DFT results

r²SCAN gives Al5 Cu2 Zr1 (I4/mmm) an energy of formation of -0.4 eV per atom.
r2SCAN+rVV10 predicts that In1 S3 Si1 (C2/m) has an energy of formation of -0.7 eV per atom.
r2SCAN+U gives Cr9 Ga3 O19 Sr1 (P63/mmc) an energy of formation of -2.4 eV per atom.
r2SCAN+rVV10 gives At2 Fe1 (Ibam) an energy of formation of -0.1 eV per atom.